K3TlMn2Cl9 (space group P-3m1) / r2SCAN+U+rVV10 / N(EF): 0.076 per eV per atom
C16H18Au2Cl2S2 (space group P21/c) / r2SCAN+rVV10 / dNN(C–H): 1.08 angstrom / C–C nearest-neighbor distance: 1.39 angstrom / dNN(C–S): 1.79 angstrom / dNN(Au–S): 2.25 angstrom / dNN(Au–Cl): 2.28 angstrom
RbMg4BiSb2 (space group P4/mmm) / r2SCAN+rVV10 / energy above the ground-state hull: 19 meV atom⁻¹ / cohesion energy: 2.57 eV/atom / crystallographic density Dx: 4.20 g/cm³ / formation energy E_f calculated with spin–orbit coupling (SOC): -0.534 eV/atom
Ca2NCl (space group R-3m) / r2SCAN shifted to the HSE06 gap / refractive index perpendicular to the c axis at 589 nm: 2.11 / c-axis refractive index at 589 nm: 2.12